Calculated properties

- Mn3 Nb2 V1 in P63/mmc, spins 120° order: PBEsol computed E_gap 0.00 eV
- Co2 Ga1 Ge1 in Fm-3m, +2.25% uniaxial strain along [111], other dimensions held: WC net spin moment 0.29 μB/atom
- Fe1 Ni4 Pt3 in Immm: r²SCAN density of states N(E) averaged over approximately E_F ± 0.2 eV 0.821 states/eV per atom, spin polarization near the Fermi level -72.78 %, maximum spin magnetic moment on a single atom 3.364 μ_B
- Bi4 Cd1 Ga4 Se1 in R3m: PET-OMAD-S (machine-learned potential) volume 31.0 Å3/atom
- Nb3In in Pm-3n, +2% biaxial strain in the (001) plane: HSE06 computed E_gap 0.00 eV; vs measured: unstrained Nb3In (Pm-3n): band gap = 0 eV (a metal, no gap)
- Ba4 Na1 O12 Ta3 in Im-3m, +4.5% shear strain between [110] and [001]: HSE06+BSE electron–hole binding energy of the lowest direct excitonic state 0.623 eV, photon energy of the first optically allowed exciton resonance 4.030 eV, n_BSE(589 nm) 2.214
- Ir1 Ru5 W2 in Amm2: MACE-MPA-0 (machine-learned potential) G_Hill 184.0 GPa, VRH-averaged elastic modulus E 473.6 GPa, Poisson's ratio ν_H in the Hill approximation 0.287, speed of sound (longitudinal, polycrystalline) 6.363 km/s, transverse sound velocity v_t of the polycrystalline aggregate 3.480 km/s, Debye characteristic temperature from elastic data 473.2 K
- Au2 Ga1 Zn1 in P63/mmc: r²SCAN density of states N(E) averaged over approximately E_F ± 0.2 eV 0.183 states/eV per atom